PBEsol gives a (001) film of Ni4ZnO5 (about 7 Å thick ({110} on the underlying cubic axes)) (remark: not the ground state) a work function of 4.56 eV.

r2SCAN gives the (10-10) surface plane of Zn2IrY3Mg3 (P-62m, No. 189) (18.5 Å thick layer) a work function of 3.03 eV.